{"formula": "molybdenite (moly disulfide)", "sg": "P63/mmc", "case": "zinc interstitial (Zn_i)", "xc": "r2SCAN+rVV10 with HSE06 band edges", "remark": "further charges may be stable", "zero phonon line (hole capture at charge 0) [eV]": 0.85, "relaxation energy (hole capture at charge 0) [eV]": 0.03, "emission peak if radiative (hole capture at charge 0) [eV]": 0.82, "emission width at 300 K (hole capture at charge 0) [eV]": 0.09}
{"formula": "Sr3YAl8", "sg": "R3m", "case": "Al_i diffusion, path: the easiest", "xc": "r2SCAN on a learned potential's paths", "migration barrier [eV]": 0.17}
{"formula": "sodium monosilicide (NaSi)", "sg": "C2/c", "case": "antimony dopant on a silicon site (Sb_Si), site 8f at 0.06 0.2 0.69, in the growth that favours it most", "xc": "r2SCAN with HSE06 band edges", "formation energy with Fermi level at valence band top (charge +1) [eV]": 0.83, "formation energy with Fermi level at valence band top (charge 0) [eV]": 1.76, "formation energy with Fermi level at valence band top (charge -1) [eV]": 3.22}
{"formula": "α-CoSn3", "case": "(100)-oriented surface, top layer 2 Sn, then Co", "xc": "DFT (r2SCAN)", "outer atoms move out from slab middle (Sn) [Å]": 0.17}
{"formula": "Y3Mg3PtZn2", "sg": "P-62m", "case": "(10-10)-oriented surface, top layer Y, then Zn", "xc": "DFT (r2SCAN)", "outer atoms move out from slab middle (Y) [Å]": -0.16}
{"formula": "AgCd2InSe4", "sg": "I-42m", "case": "(110) surface, ending in Cd2Se2 over AgInSe2 and, on the other side, ending in AgInSe2 over Cd2Se2", "xc": "r2SCAN+rVV10", "mean surface energy [J/m²]": 0.47, "mean tensile surface stress averaged over directions [N/m]": 0.4}
{"formula": "Cd2SnSiAs4", "sg": "I-4", "case": "vacant arsenic site (Va_As), in the growth that favours it most", "xc": "r2SCAN+rVV10 with HSE06 band edges", "formation energy with Fermi level at valence band top (charge +3) [eV]": 2.00, "formation energy with Fermi level at valence band top (charge +2) [eV]": 1.67, "formation energy with Fermi level at valence band top (charge +1) [eV]": 1.31, "formation energy with Fermi level at valence band top (charge 0) [eV]": 1.84, "formation energy with Fermi level at valence band top (charge -1) [eV]": 2.41, "formation energy with Fermi level at valence band top (charge -2) [eV]": 3.79}
{"formula": "A-type lanthanum sesquioxide", "case": "strontium–vacancy defect pair (Sr_La–Va_O)", "xc": "hybrid DFT (HSE06)", "remark": "the host may rearrange around Sr_La(+1)", "binding energy (positive if they attract) (Fermi level at the host's own trapped hole's level) [eV]": 0.03}
{"formula": "Ag0.633Cu0.367AlO2", "sg": "R-3m", "case": "randomly mixed alloy", "xc": "DFT (r2SCAN)", "energy of formation [eV/atom]": -2.21}
{"formula": "ThSi2-type yttrium disilicide", "sg": "I41/amd", "case": "neutral vacant yttrium site (Va_Y), Y-rich", "xc": "DFT (r2SCAN)", "defect formation energy [eV]": 3.15}
{"formula": "Sr2WO5", "sg": "C2/c", "case": "(11-2)-oriented surface, top layer O, then 2 O, 2 O and 2 Sr", "xc": "DFT (r2SCAN)", "surface energy [J/m2]": 0.54}
{"formula": "Pd5As", "sg": "C2/m", "case": "(11-1)-oriented surface, top layer half a plane of Pd, then Pd", "xc": "DFT (r2SCAN)", "work function [eV]": 4.70}